{"formula": "Nb2MoSe4Te2", "sg": "P3m1", "xc": "rev-vdW-DF2", "volume [Å³/atom]": 23.8}